DFT results

Crystal	Space group	System	Method	Remark	Result
tetragonal BaAl2Ge2	I4/mmm	at the r2SCAN equilibrium geometry	r2SCAN with spin–orbit coupling + Boltzmann transport with a constant mean free path	not checked against measurements	[ρ(B) − ρ(0)]/ρ(0) (orbital, B ⊥ J, mean of three axes, Bλ = 100 T nm) 2.8 %; [ρ(B) − ρ(0)]/ρ(0) (orbital, B ⊥ J, mean of three axes, Bλ = 1000 T nm) 91 %; orbital Δρ_∥/ρ_0 averaged over three axes at Bℓ = 100 T·nm 0.46 %; orbital Δρ_∥/ρ_0 averaged over three axes at Bℓ = 1000 T·nm 9.6 %
clean surface of amorphous HfO2	-	etch step CF4(g) → CF3 (on 1 O) + F (on 1 Hf) (CF4 breaking its C-F bond), cell area 1.19 nm²	transition-state theory on RPBE//r2SCAN+rVV10	not checked against measurements; one patch of a glass that a learned potential made	log10 of the rate per empty site in s⁻¹ for gas-phase reactant at 1 Torr crossing the barrier at 25 °C -30.8; log10 of the rate per empty site in s⁻¹ for gas-phase reactant at 1 Torr crossing the barrier at 250 °C -16.6; log10 of the rate per empty site in s⁻¹ for gas-phase reactant at 1 Torr crossing the barrier at 600 °C -8.9
cubic trimolybdenum silicide	Pm-3n	H at a vacancy trap on the Mo sublattice, hydrogen with 3 Mo and 1 Si in its coordination shell	DFT-r2SCAN	-	Bader charge on H -0.38 e; Bader atomic volume of hydrogen 4.4 Å3
wurtzite zinc oxide	P6_3mc	vacancy–silver defect pair (Va_O–Ag_Zn), charge state -1	DFT-r2SCAN	such values missed their lab check, which had only other elements	initial-state contribution to the Zn 2p XPS binding-energy shift from the pristine crystal, averaged over 3 atoms 2.1 Å from the defect centre 0.37 eV; initial-state Zn 2p core-level shift ΔE_B with respect to the perfect crystal for the atom at 3.1 Å from the defect centre -0.45 eV; initial-state Zn 2p core-level shift ΔE_B with respect to the perfect crystal for the atom at 3.5 Å from the defect centre -0.48 eV; initial-state contribution to the Zn 2p XPS binding-energy shift from the pristine crystal, averaged over 2 atoms 4.0 Å from the defect centre -0.48 eV; initial-state contribution to the Zn 2p XPS binding-energy shift from the pristine crystal, averaged over 2 atoms 4.3 Å from the defect centre -0.48 eV